Computed values

Q: What does r2SCAN+rVV10 give for tetragonal silver indium diselenide?
A: The magnetization M is 0.00 μB per atom.

Task: estimate the PBEsol result for trigonal ScCl2 (scandium dichloride) in P-3m1, #164.
Answer: volume 23.1 Å³ per atom

Q: What does r²SCAN give for orthorhombic Li3VO4 (lithium orthovanadate) in Pmn21, #31?
A: The formation energy per atom is -2.55 eV atom⁻¹.

Q: What does r²SCAN give for tetragonal Fe2TbC2 in I4/mmm, #139?
A: The mass per unit volume is 8.74 g/cm³, the energy above the lowest-energy combination of other phases is 159 meV atom⁻¹ and the DOS at EF is 0.45 per eV per atom.

Q: What does HSE06 give for orthorhombic NbTlOF4 in Ama2, #40?
A: The calculated smallest direct gap is 4.30 eV and the calculated band gap in the presence of spin-orbit coupling is 4.10 eV.

Task: estimate the HSE06 result for cubic ScCuCs2Cl6 in Fm-3m, #225.
Answer: calculated smallest direct gap 3.81 eV

Q: What does PBEsol give for hexagonal NiLiSb in P63/mmc, #194?
A: The mass per unit volume is 6.14 g/cm³ and the DOS at EF is 0.48 per eV per atom.

Q: What does r2SCAN+rVV10 give for ZrTiSe4 in P2/c?
A: The lowest Γ-point optical vibrational wavenumber is 61 cm⁻¹ and the frequency of the highest optical mode at the Γ point (LO–TO splitting included) is 290 cm⁻¹.